α-cristobalite SiO₂ (101) with silanol number αOH = 4.9 nm⁻² (single silanols), Hf atom (in Cl2HHfSe; bonded to 2 Cl and Se, and to 2 O of the surface) of the adsorbed product of the step O-HfCl3* + H2Se → O-HfCl2(SeH)* + HCl (earlier: HfCl4 binds at O-H and loses Cl as HCl), 0.61 nm⁻² coverage by r²SCAN ΔSCF on r²SCAN+rVV10 geometries (remark: its lab check passed, but had no case like this; its calibration, in a metal, may not carry over; the product may have lower forms; less sure for a transition metal in a compound) -> core-level Hf 4f7/2 binding energy (from the vacuum level of the adsorbate-free surface, calibrated to one measured line) 22.93 eV